Calculated properties

Q: What does RPBE give for diffusion of the interstitial Cu along the Σ17 (410)[001] symmetric tilt grain boundary in rock-salt TiN (remark: not checked against measurements; not relaxed in its magnetic state)?
A: The segregation energy relative to the same defect in bulk TiN (negative = favourable) is -6.68 eV.